DFT results

formula	system	method	remark	reaction barrier measured from the free molecule and the empty glass [eV]	barrier height from the molecule's lowest-energy configuration adjacent to the bond [eV]
a-SiO2	reaction Si-O + HCl → Si-Cl + H-O of one molecule with one Si-O bond, at a typical Si–O–Si linkage of 158°, breaking bond 1.61 Å, target Si bonded to 4 O, leaving O to 2 Si	r2SCAN+rVV10	barely checked against measurements; a learned potential made the glass; probably about 0.2 eV too low, to judge by coupled cluster on molecules	1.50	1.50